Computed values

Q: What does DFT (LDA) give for M'-type lutetium orthotantalate (remark: doubtful: it includes the strain energy of another functional's geometry)?
A: The formation energy is -3.6 eV per atom.

Q: What does optPBE-vdW give for the (11-20) surface of IrSb [P63/mmc] (12.0 Å film) (remark: doubtful: it includes the strain energy of another functional's geometry)?
A: The surface energy is 1.1 J/m².

Q: What does vdW-DF-C09 give for substitutional molybdenum on the vanadium site (Mo_V) in Ca2Ir3V [P63/mmc] (1 in every 6 substituted)?
A: The density of states within about 0.4 eV of the Fermi level is 0.704 states/eV per atom.

Q: What does r²SCAN+rVV10 give for substitutional lead on the indium site (Pb_In) in InLaNi2 [Pmma] (1 in every 8 substituted)?
A: The density of states within about 0.4 eV of the Fermi level is 0.639 states/eV per atom.

Task: estimate the TASK result for CoHfMnNb (110) [F-43m] (8.7 Å thin film).
Answer: net magnetic moment 0.7 μB per atom

Q: What does rVV10 give for Al7CeInPd2 [Cm]?
A: The net magnetic moment is 0.1 μB per atom.

Q: What does GAM give for Al3GaHg2Se4Te4 [C2] (remark: doubtful: it includes the strain energy of another functional's geometry)?
A: The formation energy is -0.2 eV per atom.

Q: What does rVV10 give for a 2D slab of BiSbSe3 [Pmn21] (1 monolayer) (remark: doubtful)?
A: The electron affinity is 4.6 eV.

Q: What does HSE12s give for Al3Ti2Zn (100) [Cmmm] (7.7 Å thin film)?
A: The density of states within about 0.2 eV of the Fermi level is 0.370 states/eV per atom.

Task: estimate the EV93 result for a 2D slab of HfSSe9Sn4 [Cm] (number of layers: 2) (remark: doubtful).
Answer: electron affinity 4.9 eV

Task: estimate the HISS result for As3In5P2 (100) [I-4m2] (4.2 Å thin film).
Answer: electron affinity 3.3 eV

Q: What does DFT-PBEsol give for Ga10PdSr2 (101) [I4/mmm] (12.9 Å thin film) (remark: doubtful)?
A: The density of states within about 0.2 eV of the Fermi level is 0.342 states/eV per atom.

Q: What does rVV10 give for a 2D slab of InSSb3Te5 [Cm] (number of layers: 3) (remark: doubtful)?
A: The electron affinity is 5.1 eV.

Q: What does hybrid DFT (HSE06) give for AlAu4 (001) [P213] (13.8 Å thin film)?
A: The density of states within about 0.2 eV of the Fermi level is 0.272 states/eV per atom.

Q: What does WC give for substitutional gold on the tin site (Au_Sn) in α-PbO2-type tin(IV) oxide [Pbcn] (1 in every 8 substituted) (remark: doubtful: the run may have ended in a false, metastable or unconverged electronic or spin state)?
A: The net spin moment of the cell is 0.260 μB and the largest spin moment on one atom is 0.089 μB.

Task: estimate the vdW-DF-C09 result for the (010) surface of AgCuAl [P21/m] (6.6 Å film) (remark: doubtful).
Answer: density of states within about 0.2 eV of the Fermi level 0.399 states/eV per atom

Q: What does DFT-PBEsol give for a (100) film of Ti2C (about 10 Å thick, with Cr for the outermost Ti) (remark: doubtful)?
A: The largest spin moment on one atom is 2.083 μB.

Task: estimate the SevenNet-0 (machine-learned potential) result for N5Nb3Ti2 (110) [I4/mmm] (4.3 Å thin film).
Answer: surface energy 1.0 J/m²

Q: What does N12-SX give for Na2NbVS4 [P-6m2] (remark: doubtful: a missing or small moment may come from starting with too little spin, or none)?
A: The calculated widest gap near the Fermi level is 0.267 eV and the calculated gap between filled and empty levels is 0.267 eV.

Task: estimate the DFT-PBEsol result for BaMoFeP2 [I-4m2].
Answer: transverse speed of sound in a polycrystal 2.564 km/s and elastic Debye temperature 317.8 K

Q: What does DFT-PBEsol give for a neutral magnesium-on-tantalum antisite defect (Mg_Ta) (next to 12 Fe, 1 Mg and 3 Ta) in Fe8MgTa3 [P3m1] (36-atom simulation cell)?
A: The mean outward shift of the defect site's first shell of neighbours is -0.002 Å and the largest shift of a host atom is 0.067 Å.

Q: What does SOGGA give for MoRu3V2 (101) [P4/mmm] (11.1 Å thin film) (remark: doubtful: it includes the strain energy of another functional's geometry)?
A: The surface energy is 3.0 J/m².

Q: What does MACE-MPA-0 (machine-learned potential) give for Ge2In3Mg3Ni (10-10) [P-62m] (18.8 Å thin film)?
A: The surface energy is 0.5 J/m².

Q: What does rev-vdW-DF2 give for a neutral gallium interstitial (Ga_i) in Ag2GaSnSr [Imm2] (25-atom supercell, referenced to the pure elements) (remark: doubtful: it includes the strain energy of another functional's geometry)?
A: The formation energy is 1.3 eV.

Q: What does TM give for InNZr3 [Cmcm]?
A: The density of states within about 0.4 eV of the Fermi level is 0.582 states/eV per atom.

Task: estimate the DFT-PBEsol result for AlAs4Ga5NP [Cm].
Answer: formation energy -0.3 eV per atom

Task: estimate the DFT (r2SCAN) result for Ga substituting for Zn (site 2 of 4) in CdHg3Zn4S8 [P3m1] (1 in 12).
Answer: substitution energy 1.4 eV

Q: What does GAM give for substitutional tantalum on the hafnium site (Ta_Hf) (14-fold site) in CoHf6P2 [P31m] (1 in every 18 substituted)?
A: The density of states within about 0.4 eV of the Fermi level is 0.623 states/eV per atom.

Q: What does hybrid DFT (HSE06) give for MoAl5 [P6322]?
A: The density of states within about 0.4 eV of the Fermi level is 0.162 states/eV per atom.

Q: What does DFT-PBEsol give for a neutral vacant calcium site (Va_Ca) in Ca2Ga7Ge [P-4m2] (30-atom simulation cell)?
A: The density of states within about 0.4 eV of the Fermi level is 0.271 states/eV per atom.

Task: estimate the hybrid DFT (HSE06) result for the (110) surface of Sc2IrAg [Fm-3m] (9.3 Å film) (remark: doubtful: it includes the strain energy of another functional's geometry).
Answer: surface energy 1.4 J/m²

Task: estimate the DFT-PBEsol result for the (100) surface of Cs2SnCl2I2 [I4/mmm] (11.1 Å film).
Answer: surface energy 0.1 J/m²